Computed values

With PBEsol on r2SCAN geometries, we obtain for an interstitial Rh atom in a-SiO₂ with an OH:Si ratio of 1:6 (charge state q = 0, arithmetic mean over cells) (remark: not checked against measurements; the glass is a bond-switching model; a lower path may be missing) a barrier to migrate 10 Å from its lowest site of 1.60 eV. With LAK on r2SCAN geometries, we obtain for an In atom (bonded to 4 O; 3.47 Å from the defect) at interstitial H (charge -1; as H on metal; nearest metals In at 1.8 Å, In at 1.8 Å, In at 3.2 Å, In at 3.5 Å and In at 3.6 Å) in amorphous indium zinc oxide with an atomic In:Zn ratio of 2:1 (remark: such values missed their lab check, which had only other elements; a learned potential made the glass; usually not the lowest form at this charge; includes a lasting rearrangement of the glass) a quadrupole coupling C_Q of ¹¹⁵In of 233 MHz. Calculations on a shorted capacitor of polar (Pca21) HfO2 (111) between Co(0001) electrodes (6 cation planes thick, hcp Co strained to fit the film, abrupt single-domain model, polarization counted from cubic fluorite, at the interface that the polarization points away from) with r2SCAN+rVV10 (remark: not checked against measurements; an electrode reconstructed) yield a distance from the film's outermost cations to the electrode's first plane of 2.79 Å, a buckling of the electrode's first plane of 0.44 Å, a Bader charge of the nearer half of the electrode of 1.54 e/nm², a mean magnetic moment in the electrode's first plane of 1.80 μB, a mean Bader charge of the film's outermost O of -1.28 e and a greatest height of the film's O beyond its outermost cations of 1.27 Å. With HSE06, we obtain for the (W_Hf–Al_Hf) defect complex in monoclinic hafnia in P2₁/c, no. 14 (charge -1, spin 1, about C1 symmetry, nucleus: W with 7 O at 2.04 to 2.20 Å, part of the defect and with the most spin) (remark: transition-metal guests' couplings missed their lab check; much of the isotropic part may be the PAW potential's error; the PAW potential made test molecules' isotropic parts too large; the orbital term is left out, and may be large; the isotropic part lacks core polarization; in a test radical the isotropic part was over 25% off the all-electron value) a principal ¹⁸³W hyperfine value (smallest in size) of -162 MHz, a principal ¹⁸³W hyperfine value (middle in size) of -180 MHz and a principal ¹⁸³W hyperfine value (largest in size) of -200 MHz. Calculations on the sublimation 1/2 Y2(C2H12B2N)6(s) → YB6C6H36N3(g) (C2H12B2N has SMILES [BH3-][N+]([BH3-])(C)C) (molecular crystal, space group Pna21, 4 formula units per primitive cell) with rev-vdW-DF2 (remark: this method missed its lab check on differences between like compounds; this functional's sublimation energies depend on the pseudopotentials) yield a static sublimation energy (no vibrations) of 122.9 kJ/mol and a sublimation enthalpy at 298 K (estimated as the static energy minus 2RT) of 118.0 kJ/mol. Calculations on gaseous BCl(NMe2)2 (name: chlorobis(dimethylamino)borane) with binary-encounter-Bethe (BEB) theory on G0W0 levels//ωB97X-D3(BJ) (remark: not checked against measurements) yield an electron-impact ionization rate coefficient (Maxwellian electrons, kT = 2 eV) of 5.9e-16 m³/s, an electron-impact ionization rate coefficient (Maxwellian electrons, kT = 3 eV) of 4.5e-15 m³/s, an electron-impact ionization rate coefficient (Maxwellian electrons, kT = 5 eV) of 2.9e-14 m³/s and an electron-impact ionization rate coefficient (Maxwellian electrons, kT = 10 eV) of 1.5e-13 m³/s. Calculations on the gas-phase dissociative electron attachment e⁻ + MoCl(NCMe)2 → MoCl(NCMe)⁻ (rearranged) + MeCN (NCMe: acetonitrile) with r2SCAN-D4//ωB97X-D3(BJ) (remark: not checked against measurements) yield a thermochemical threshold energy at 0 K of 0.60 eV. With DD-r2SCAN, we obtain for Sn_Zn in cubic zinc telluride (most stable geometry for each charge state) (remark: not checked against measurements) an isotropic principal value of the elastic dipole (positive if it expands the crystal) (charge 0) of 9.1 eV. Calculations on the (V_N–Hf_Si) defect complex in β-silicon nitride in P6₃/m, no. 176 (N site with Si coordination number 3 and average bond distance 1.73 Å, supercell moment 0 μB for charge +1, 1 μB for charge 0) with HISS + one-dimensional multiphonon theory with HSE06 coupling (remark: other routes probably dominate; such values missed their lab check badly, and real capture can be far faster) yield a direct multiphonon capture cross-section at 300 K (hole capture at charge 0) of 4.5e-23 cm². Calculations on a C atom (in a molecule with no bond to the surface; bonded to 2 H, N and C) of intact adsorbed HNEtMe on amorphous SiO₂ with 4.1 OH groups/nm² (adsorbed at a surface density of 0.69 × 10¹⁴ per cm²) with PBEsol ΔSCF on r2SCAN+rVV10 geometries (remark: its lab check passed, but had no case like this; one small patch, and a learned potential made the glass; the surface is metastable, as it has a lower form; at best metastable, as a reacted form is lower) yield a core-level C 1s binding energy (from the vacuum level of the adsorbate-free surface, calibrated to one measured line) of 291.42 eV. Calculations on Al/P co-substituted Pca2₁ Hf₀.₅Zr₀.₅O₂ (Al on 3.12% of cation sites, P on 3.12% of cation sites) (no applied stress, one quasirandom Hf₁₅Zr₁₅AlPO₆₄ supercell, single-domain homogeneous reversal by way of the T phase (P4_2/nmc)) with PBEsol (remark: not checked against measurements; the tetragonal structure is distorted) yield a switching barrier of 44.2 meV per formula unit, an energy of the reversed state relative to the start, with the dopants left in place of 15.4 meV per formula unit and a spontaneous polarization (half the charge switched along c) of 45.6 μC/cm². Calculations on the etch step (*O)2(*SiCl)SiCl + Cl(g) → (*O)2SiCl2 + *SiCl• (Cl• breaking the Si-Si dimer bond; O inserted in two of its back bonds) on Si(100)-(2×1):Cl with one Cl on each dimer atom (periodic surface cell, 1.18 nm² in area) with r2SCAN+rVV10 (remark: its electronic state is in doubt; without the halogen atom's spin-orbit coupling) yield a zero-point correction to the reaction energy (from the separated reactants to the product) of 0.04 eV. With HSE06 on r2SCAN+rVV10 geometries, we obtain for antipolar orthorhombic (Pbca) Hf0.5Zr0.5O2 with Ti on 12.5% of the cation sites (clamped to the polar phase's (001) plane at -2% biaxial strain, in its own lowest orientation, one quasi-random Hf14Zr14Ti4O64 cell) (remark: not checked against measurements) an energy relative to the polar Pca21 film of -28.9 meV per formula unit. Calculations on AlN in the NaCl (B1) structure containing 12.5% gallium and 12.5% lanthanum on the metal sites (0 GPa, Al₃₆Ga₆La₆N₄₈ quasirandom supercell, single configuration) with r2SCAN+rVV10 yield an effective coordination number of N of 4.3 and a mean bond length of N of 2.004 Å. Calculations on the aqueous conversion of [Ag(C2H8N2)(OH)] (distorted T-shaped, singlet, ligand bound by 2 amine N) to [Ag(C2H8N2)(OH)] (linear, singlet, ligand bound by 1 amine N) (ligand, in any protonation state: ethylenediamine) with PBE0-D3(BJ)/SMD//B3LYP-D4 with no outer waters (remark: not checked against measurements) yield a standard Gibbs energy change at 25 °C of -5.8 kJ/mol. Calculations on an O atom (bonded to 1 In, 2 Ga and 1 Zn; to 2 Ga and 1 Zn without the defect; 3.31 Å from the defect) at an O vacancy (charge 0; the missing O was bonded to 2 Ga and 1 Zn; nearest metals Ga at 1.7 Å, Ga at 1.7 Å, Zn at 2.8 Å, Ga at 3.2 Å and Ga at 3.3 Å) in amorphous In-Ga-Zn-O (In:Ga:Zn = 1:3:2) with HSE06 on r2SCAN geometries (remark: such values missed their lab check; a learned potential made the glass) yield a quadrupole coupling C_Q of ¹⁷O of -3.22 MHz.